We ran TASK on a near-interface V_C at SiO2/4H-SiC(1-100) (0.2 Å deep in the 4H-SiC at interface 2, bonded to 1 O atoms and 3 Si atoms) (remark: one site in one model; one charge is only metastable; the defect moves or rebonds away from this site; includes a wider rearrangement of the stack; the same calculation in HSE06 missed its lab check) and found that its defect level (+2/+1) above EV of 4H-SiC is -0.24 eV, its defect level (+2/0) above EV of 4H-SiC is -0.18 eV, its defect level (+1/0) above EV of 4H-SiC is -0.12 eV, its defect level (0/-1) above EV of 4H-SiC is 3.95 eV, its defect level (0/-2) above EV of 4H-SiC is 3.60 eV and its defect level (-1/-2) above EV of 4H-SiC is 3.24 eV.